crystal & symmetry & functional & result \\
\hline
ScFePd6 & Fm-3m, no. 225 & r²SCAN & net magnetization 0.5 Bohr magnetons per atom \\
(110) L10 TiGa surface & P4/mmm, no. 123 & the study of adsorption in the RPA (on RPBE's orbitals and structures) & ΔE_RPA(top − best non-top site) for CO 0.26 eV \\